Computed values

Ag$_2$HgS$_2$Se$_2$Sn [Fmm2, No. 42], biaxially strained by +2.4% in the (001) plane; PBEsol0; computed minimum direct band gap: 1.076 eV
CsF$_4$K$_2$Tl [Cm, No. 8]; DFT (LDA); electron effective mass: 0.78 m_0